Calculated properties

HfSn3O8 (P2) was studied in MACE-MPA-0 (machine-learned potential), where its ΔEf equals -2.27 eV per atom.

ordered AlP0.25As0.5Sb0.25 (Pm) was studied in DFT (PBE), where its longitudinal sound speed in the polycrystalline material equals 5.733 km/s, its vt (polycrystal) equals 3.287 km/s and its θD from the mean sound velocity equals 374.8 K.

Within DFT (PBEsol), LaVO3 (Pm-3m) is found to have a density of states within about 0.2 eV of the Fermi energy of 0.544 states/eV per atom, a spin polarization near EF of 22.95 % and a maximum spin magnetic moment on a single atom of 0.389 μ_B. Measurements on LaVO3 (phase not stated) find an ordered moment of 1.3 μB (for V, C-type antiferromagnetic phase, approximate).

Within DFT (PBE), MnFe2CoNi2 (P2/m) (uniaxially strained by -0.8% along [010]) is found to have a density of states within about 0.2 eV of the Fermi energy of 0.707 states/eV per atom, a spin polarization near EF of -43.74 %, a maximum spin magnetic moment on a single atom of 3.206 μ_B, an energy relative to the unstrained structure of 0.338 meV per atom and a uniaxial stress (tension positive) of -1.042 GPa.